Computed values

Q: What does r²SCAN on HSE06 geometries give for a Sn atom occupying a Hf lattice site neighboring a C atom occupying an O lattice site in monoclinic HfO2 (charge -1, spin 1/2, on the O site with 4 Hf at a mean 2.20 Å, about C1 symmetry, nucleus: O with 4 Hf at 2.14 to 2.23 Å, 2.73 Å from the atom with the most spin) (remark: this charge is never the stable one; in a test radical the isotropic part was over 25% off the all-electron value)?
A: The isotropic hyperfine parameter a for ¹⁷O is -8.36 MHz and the ¹⁷O anisotropic hfi parameter (A∥ − a)/2 is -4.15 MHz.

Q: What does PBEsol on HSE06 geometries give for a Zn atom occupying an Al lattice site neighboring a Hf atom occupying an Al lattice site in sapphire (Al2O3) (charge -1, spin 1/2, about C1 symmetry, nucleus: O with 2 Al at 1.78 to 1.88 Å, 1 Zn at 1.96 Å and 1 Hf at 2.13 Å, 2.13 Å from the atom with the most spin)?
A: The isotropic hyperfine parameter a for ¹⁷O is -28.9 MHz, the ¹⁷O anisotropic hfi parameter (A∥ − a)/2 is -3.77 MHz, the eQV_zz/h at the ¹⁷O nucleus is 2.33 MHz and the spin-up minus spin-down electron count in the atom's Voronoi cell is 0.045 electrons.

Task: estimate the PBEsol on HSE06 geometries result for a Na atom occupying a Zn lattice site neighboring a Cu atom occupying a Zn lattice site in wurtzite ZnO (charge 0, spin 1, about Cs symmetry, nucleus: O with 1 Cu at 1.93 Å and 3 Zn at 1.99 to 2.02 Å, 1.93 Å from the atom with the most spin).
Answer: isotropic hyperfine parameter a for ¹⁷O -3.98 MHz, ¹⁷O anisotropic hfi parameter (A∥ − a)/2 4.46 MHz, eQV_zz/h at the ¹⁷O nucleus 1.31 MHz and spin-up minus spin-down electron count in the atom's Voronoi cell 0.109 electrons

Task: estimate the DD-PBE0 on HSE06 geometries result for a Sc atom occupying a Hf lattice site in HfSiO4 in I41/amd (charge +1, spin 1, about C1 symmetry, nucleus: O with 1 Si at 1.71 Å, 1 Sc at 2.29 Å and 1 Hf at 2.40 Å, with the most spin) (remark: a lower, rearranged state exists).
Answer: isotropic hyperfine parameter a for ¹⁷O -24.5 MHz, ¹⁷O anisotropic hfi parameter (A∥ − a)/2 -61.5 MHz, eQV_zz/h at the ¹⁷O nucleus -13.5 MHz and spin-up minus spin-down electron count in the atom's Voronoi cell 0.813 electrons

Q: What does HSE06 hybrid DFT give for a Ge atom occupying a Zr lattice site neighboring a Cl atom occupying an O lattice site in m-ZrO2 (charge 0, spin 1/2, on the O site with 3 Zr at a mean 2.09 Å, about C1 symmetry, nucleus: O with 1 Ge at 1.86 Å and 3 Zr at 2.15 to 2.29 Å, 1.86 Å from the atom with the most spin) (remark: this charge is never the stable one)?
A: The isotropic hyperfine parameter a for ¹⁷O is -48.2 MHz, the ¹⁷O anisotropic hfi parameter (A∥ − a)/2 is -9.01 MHz, the eQV_zz/h at the ¹⁷O nucleus is -3.53 MHz, the nuclear quadrupole coupling asymmetry η is 0.29, the spin-up minus spin-down electron count in the atom's Voronoi cell is 0.058 electrons and the net s-electron spin within the atom's projector augmented-wave sphere is 0.005 electrons.

Task: estimate the DD-PBE0 on HSE06 geometries result for H at an interstitial site in zircon-type ZrSiO4 (charge 0, spin 1/2, about C1 symmetry, nucleus: O with 1 H at 0.99 Å, 1 Si at 1.69 Å and 2 Zr at 2.32 to 2.46 Å, 2.32 Å from the atom with the most spin) (remark: this charge is never the stable one).
Answer: isotropic hyperfine parameter a for ¹⁷O 5.25 MHz, ¹⁷O anisotropic hfi parameter (A∥ − a)/2 -0.95 MHz, eQV_zz/h at the ¹⁷O nucleus -5.87 MHz and spin-up minus spin-down electron count in the atom's Voronoi cell 0.027 electrons

Task: estimate the HSE06 hybrid DFT result for a Re atom occupying a Ga lattice site in indium gallium zinc oxide InGaZnO4 in P2/m (Ga and Zn ordered in rows, charge +1, spin 3/2, about C1 symmetry, nucleus: O with 1 Re at 1.93 Å and 2 Zn at 1.98 to 2.07 Å, 1.93 Å from the atom with the most spin).
Answer: isotropic hyperfine parameter a for ¹⁷O -9.02 MHz, ¹⁷O anisotropic hfi parameter (A∥ − a)/2 5.36 MHz, eQV_zz/h at the ¹⁷O nucleus -4.55 MHz, nuclear quadrupole coupling asymmetry η 0.55, spin-up minus spin-down electron count in the atom's Voronoi cell 0.153 electrons and net s-electron spin within the atom's projector augmented-wave sphere 0.003 electrons

Task: estimate the HSE06 hybrid DFT result for an Y vacancy defect neighboring a N atom occupying an O lattice site in cubic Y2O3 in Ia-3 (charge -3, spin 1/2, on the Y site with 6 O at a mean 2.28 Å, about C1 symmetry, nucleus: O with 4 Y at 2.22 to 2.38 Å, 2.89 Å from the atom with the most spin).
Answer: isotropic hyperfine parameter a for ¹⁷O -5.41 MHz, ¹⁷O anisotropic hfi parameter (A∥ − a)/2 -3.27 MHz, eQV_zz/h at the ¹⁷O nucleus -0.97 MHz, nuclear quadrupole coupling asymmetry η 0.53, spin-up minus spin-down electron count in the atom's Voronoi cell 0.020 electrons and net s-electron spin within the atom's projector augmented-wave sphere 0.001 electrons

Task: estimate the r²SCAN on HSE06 geometries result for a Li atom occupying a Mg lattice site neighboring a B atom occupying a Mg lattice site in periclase (MgO) (charge -1, spin 1/2, about Cs symmetry, nucleus: O with 1 B at 1.51 Å, 4 Mg at 2.07 to 2.33 Å and 1 Li at 2.13 Å, 1.51 Å from the atom with the most spin, mean of 2 alike) (remark: in a test radical the isotropic part was over 25% off the all-electron value).
Answer: isotropic hyperfine parameter a for ¹⁷O -68.0 MHz and ¹⁷O anisotropic hfi parameter (A∥ − a)/2 -7.02 MHz

Task: estimate the r²SCAN on HSE06 geometries result for the O self-interstitial neighboring a Hf atom occupying an In lattice site in bixbyite In2O3 (charge 0, spin 1/2, on the In site with 6 O at a mean 2.19 Å, about C1 symmetry, nucleus: O with 1 Hf at 2.07 Å, 1 O at 2.09 Å and 2 In at 2.09 to 2.19 Å, 2.09 Å from the atom with the most spin) (remark: this charge is never the stable one; in a test radical the isotropic part was over 25% off the all-electron value).
Answer: isotropic hyperfine parameter a for ¹⁷O -91.6 MHz and ¹⁷O anisotropic hfi parameter (A∥ − a)/2 -64.3 MHz

Task: estimate the HSE06 hybrid DFT result for a Tc atom occupying a Ge lattice site in rutile GeO2 (charge +1, spin 1, about C2h symmetry, nucleus: O with 1 Tc at 1.91 Å and 2 Ge at 1.91 Å, 1.91 Å from the atom with the most spin, mean of 2 alike) (remark: the ground state is unsure).
Answer: isotropic hyperfine parameter a for ¹⁷O 3.51 MHz, ¹⁷O anisotropic hfi parameter (A∥ − a)/2 2.76 MHz, eQV_zz/h at the ¹⁷O nucleus 4.42 MHz, nuclear quadrupole coupling asymmetry η 0.11, spin-up minus spin-down electron count in the atom's Voronoi cell 0.006 electrons and net s-electron spin within the atom's projector augmented-wave sphere -0.001 electrons

Q: What does PBEsol on HSE06 geometries give for N on the O site neighboring a B atom occupying a Si lattice site in Si2N2O in Cmc21 (charge 0, spin 1, about C1 symmetry, nucleus: O with 2 Si at 1.62 to 1.63 Å, 4.86 Å from the atom with the most spin)?
A: The isotropic hyperfine parameter a for ¹⁷O is -2.91 MHz, the ¹⁷O anisotropic hfi parameter (A∥ − a)/2 is -0.63 MHz, the eQV_zz/h at the ¹⁷O nucleus is -5.09 MHz and the spin-up minus spin-down electron count in the atom's Voronoi cell is 0.008 electrons.

Task: estimate the r²SCAN on HSE06 geometries result for Al on Ga's site next to Be on Ga's site in beta-Ga2O3 in C2/m (charge 0, spin 1/2, on the Ga site with 4 O at a mean 1.84 Å and the Ga site with 6 O at a mean 2.00 Å, about C1 symmetry, nucleus: O with 1 Be at 2.01 Å and 2 Ga at 2.08 Å, with the most spin) (remark: in a test radical the isotropic part was over 25% off the all-electron value).
Answer: isotropic hyperfine parameter a for ¹⁷O -102 MHz and ¹⁷O anisotropic hfi parameter (A∥ − a)/2 -125 MHz

Task: estimate the DD-PBE0 on HSE06 geometries result for an Ir atom occupying a Si lattice site in low quartz (SiO2) (charge -2, spin 1/2, about C1 symmetry, nucleus: O with 2 Si at 1.59 to 1.64 Å, 4.35 Å from the atom with the most spin).
Answer: isotropic hyperfine parameter a for ¹⁷O -1.78 MHz, ¹⁷O anisotropic hfi parameter (A∥ − a)/2 -0.38 MHz, eQV_zz/h at the ¹⁷O nucleus -5.18 MHz and spin-up minus spin-down electron count in the atom's Voronoi cell 0.002 electrons

Q: What does HSE06 hybrid DFT give for a La atom occupying a Zr lattice site neighboring an Al atom occupying a Hf lattice site in ordered Hf0.5Zr0.5O2 in Pc (polar orthorhombic phase, Hf and Zr in alternate (001) planes, charge -1, spin 1/2, about C1 symmetry, nucleus: O with 1 Al at 1.87 Å, 1 O at 2.11 Å, 1 Zr at 2.14 Å and 1 La at 2.50 Å, with the most spin) (remark: this charge is never the stable one)?
A: The isotropic hyperfine parameter a for ¹⁷O is -59.3 MHz, the ¹⁷O anisotropic hfi parameter (A∥ − a)/2 is -79.0 MHz, the eQV_zz/h at the ¹⁷O nucleus is -7.61 MHz, the nuclear quadrupole coupling asymmetry η is 0.59, the spin-up minus spin-down electron count in the atom's Voronoi cell is 0.491 electrons and the net s-electron spin within the atom's projector augmented-wave sphere is 0.011 electrons.

Q: What does HSE06 hybrid DFT give for a N atom occupying an O lattice site neighboring a F atom occupying an O lattice site in tetragonal rutile SnO2 (charge +1, spin 1/2, about C2v symmetry, nucleus: O with 3 Sn at 2.01 to 2.06 Å, 3.27 Å from the atom with the most spin, mean of 2 alike)?
A: The isotropic hyperfine parameter a for ¹⁷O is 1.44 MHz, the ¹⁷O anisotropic hfi parameter (A∥ − a)/2 is 0.20 MHz, the eQV_zz/h at the ¹⁷O nucleus is 6.39 MHz, the nuclear quadrupole coupling asymmetry η is 0.16, the spin-up minus spin-down electron count in the atom's Voronoi cell is -0.003 electrons and the p-projected spin magnetization within the atom's PAW sphere is -0.002 electrons.